crystal & symmetry & case & method & remark & result \\
\hline
tetragonal NiAl$_4$(110) surface & I4/m & slab thickness = 17.3 Å & PBEsol & - & density of states within about 0.2 eV of the Fermi level 0.479 states/eV per atom \\
trigonal GaAlPAs & P3m1 & - & r²SCAN & - & lattice constant a 3.926 Å; lattice constant c 12.92 Å; density 3.900 g/cm³; mean distance to the nearest neighbour 2.398 Å; shortest distance between two atoms 2.374 Å \\
Al3BN4 & P-42m & neutral Li interstitial, under +2.4% of biaxial strain in the (001) plane, 32-atom cell, from the pure elements & PET-OMat-S (machine-learned potential) & - & defect formation energy 0.9 eV \\
orthorhombic ordered Zr$_{0.5}$Ti$_{0.5}$O$_2$ & Pmma & niobium incorporated on the titanium sublattice (NbTi), Nb doping level: 12.5% & PBEsol & doubtful & net spin moment of the cell 0.103 μB; largest spin moment on one atom 0.018 μB \\
BaPtSi3 & I4mm & Fe substituting for Pt, 1 in 5 & r²SCAN & doubtful: it includes the strain energy of another functional's geometry & substitution energy 2.8 eV \\
MoPt2-type VPt2 & Immm & - & PBEsol & - & density of states within about 0.2 eV of the Fermi level 0.680 states/eV per atom; mean Fermi velocity 4.675 10⁵ m/s \\
orthorhombic NaSi$_2$N$_3$(110) surface & Cmc2$_1$ & slab thickness = 9.5 Å & PBE & - & ionization energy 4.5 eV \\
monoclinic GeSi$_2$N$_4$ & P2$_1$/m & neutral vacant nitrogen site (VN) (site 2 of 4), vs. pure elements, 28 atoms/cell & PBE+D3 & doubtful: it includes the strain energy of another functional's geometry & defect formation energy 4.3 eV \\
tetragonal ordered Zn$_{0.5}$Cd$_{0.5}$Te & P$\bar{4}$m2 & - & PBEsol & - & highest zone-centre vibration of the computed cell 173.6 cm⁻¹; energy of mixing from CdTe and ZnTe in the F-43m structure 10.28 meV/atom \\
monoclinic NbWS$_4$ & Cm & atomically thin sheet, thickness of 2 layers & LDA & - & work function 6.2 eV \\
orthorhombic Mg$_2$SnS$_3$ & Immm & neutral vacant sulfur site (VS) (site 1 of 2), cell size N$_{atoms}$ = 30 & r²SCAN & - & theoretical widest gap near the Fermi level 0.664 eV; theoretical gap between filled and empty levels 0.664 eV \\
AlN & - & (11-20) film, about 8 Å thick, with In for the outermost Al & revTPSS & - & theoretical smallest direct gap 1.094 eV \\